First-principles data

[r2SCAN] amorphous phase of InGaZnO4 (3 K/ps quench), In atom (bonded to 6 O at 2.10 to 2.44 Å), defect-free, quenched sample 4 (remark: such values missed their lab check, which had only other elements; a learned potential made the glass): ¹¹⁵In nuclear quadrupole coupling constant (C_Q) = 330 MHz, quadrupole asymmetry parameter η = 0.08